DFT results

formula	case	functional	remark	stable charge across the gap of amorphous InGa3Zn2O8 [e]
oxygen-vacancy–hydrogen complex near the interface of an amorphous HfO₂ film on amorphous InGa₃Zn₂O₈	2.5 Å into the amorphous InGa3Zn2O8 from interface 1	HISS	one site in one model; shallow levels aren't counted; the passivant doesn't stay bonded at the defect; includes a wider rearrangement of the stack	3
oxygen-vacancy–hydrogen complex near the interface of an amorphous Al₂O₃ film on amorphous InGa₃Zn₂O₈	0.8 Å into the amorphous InGa3Zn2O8 from interface 2	r²SCAN	one site in one model; shallow levels aren't counted; the passivant doesn't stay bonded at the defect; includes a wider rearrangement of the stack	3